compound  symmetry  functional  result
Zn2MnWO6  #14  r2SCAN+U  mean Bader basin volume (Zn) 9.4 Å³; mean Bader basin volume (Mn) 9.8 Å³; mean Bader basin volume (W) 8.5 Å³; mean Bader basin volume (O) 11.8 Å³
LaAg5Al7  Imm2  r2SCAN  unscreened plasma energy of free electrons 4.66 eV; least unscreened plasma energy over polarisations 4.23 eV; lowest plasmon 12.78 eV; plasmonic quality −ε1/ε2 at 633 nm 0.16; sunlight absorbed by an opaque piece 35 %; daylight through a 10 nm film 15 %
CoIr3  #12  r2SCAN  largest spin moment within a sphere 1.96 μB
Ba2UZrO6  #12  HSE06  calculated band gap 2.41 eV
Ir6In5B2  P-62m  r2SCAN  plasma frequency 3.47 eV; rms Fermi velocity 3.71 ×10⁵ m/s; resistivity times mean free path 17.5 ×10⁻¹⁶ Ω m²; lowest plasma frequency 2.80 eV; highest plasma frequency 4.53 eV; resistivity times mean free path along best axis 10.1 ×10⁻¹⁶ Ω m²
YAuGe  #189  r2SCAN  bulk modulus 101 GPa
Rb2TlCaCl5  P4/mmm  r2SCAN+rVV10  electron mass (in the ab plane) 0.47 m_e
BaBS3  #1  r2SCAN+rVV10  elastic constant (C11) 48.5 GPa; elastic constant (C12) 19.8 GPa; elastic constant (C13) 21.1 GPa; elastic constant (C22) 58.9 GPa; elastic constant (C23) 18.1 GPa; elastic constant (C33) 60.7 GPa
K4Sn9  #14  r2SCAN  mean Bader charge (K) 0.79 e; mean Bader charge (Sn) -0.35 e
Cs2BeO2  #14  r2SCAN  energy of formation -1.96 eV/atom
Mn6C2N  P-31m  r2SCAN  shear modulus 94.4 GPa; Young's modulus 240 GPa; Poisson ratio 0.27; density 6.64 g/cm³; hydrostatic bulk modulus 176 GPa; universal anisotropy index 0.05
Ra2RhNbO6  #225  r2SCAN  mean Bader charge (Ra) 1.63 e; mean Bader charge (Rh) 1.40 e; mean Bader charge (Nb) 2.74 e; mean Bader charge (O) -1.23 e